Computed values

[r²SCAN] a-InGaZnO₄ obtained at a quenching rate of 3 K ps⁻¹, Ga atom (bonded to 4 O; 3.91 Å from the defect) at an O vacancy (charge 0; the missing O was bonded to 2 In, 1 Ga and 1 Zn; nearest metals Ga at 1.5 Å, Zn at 1.8 Å, In at 2.0 Å, In at 2.5 Å and Zn at 3.3 Å) (remark: not checked against measurements; a learned potential made the glass; with the core hole its sign may differ): initial-state Ga 1s binding-energy shift (relative to its element's mean in the defect-free film) = -0.15 eV, initial-state Ga 1s binding-energy shift (relative to the same atom without the defect) = -0.14 eV